Computed values

The reaction Zr(C2H5)3* + F* + Zn(C2H5)2(g) → Zr(C2H5)4* + ZnF(C2H5)(g) at a top Zr atom (originally bonded to 6 F) on glassy ZrF4 (1.39 nm² supercell) was studied in r²SCAN+rVV10 (remark: not checked against measurements; one site of one small amorphous model), where its ligand-uptake reaction energy equals 1.76 eV.
Within rev-vdW-DF2//r²SCAN+rVV10, the reaction HfI* + F* + SiI4(g) → HfI2* + SiFI3(g) at the added Hf atom (originally bonded to 6 F) on HfF4(100) with one added HfF4 unit (1.52 nm² cell) (remark: not checked against measurements) is found to have a ligand-uptake reaction energy of -0.07 eV.
The reaction Hf* + F* + H2O(g) → Hf(OH)* + HF(g) at a top Hf atom (originally bonded to 6 F; already out on the surface, 6.3 Å from its lattice site) on fluorinated m-HfO2(-111) with 18.3 F/nm² (on a reconstructed surface, cell area 1.31 nm²) was studied in RPBE//r²SCAN+rVV10 (remark: not checked against measurements; the surface has many rebuilt forms, and lower ones may exist; the surface is metastable, as it has a lower form), where its ligand-uptake reaction energy equals 1.44 eV.
The reaction Sn(C2H5)* + F* + Zn(C2H5)2(g) → Sn(C2H5)2* + ZnF(C2H5)(g) at a top Sn atom (originally bonded to 6 F) on SnF4(001) (1.65 nm² supercell) was studied in rev-vdW-DF2//r²SCAN+rVV10 (remark: not checked against measurements; a state may be metastable), where its ligand-uptake reaction energy equals 0.48 eV.